Calculated properties

r²SCAN+rVV10 predicts that Ba13Sn8Si6As22 (I-42m) has a density of 5.29 g/cm³, an energy above competing phases of -10 meV/atom and a cohesive energy of 3.98 eV/atom.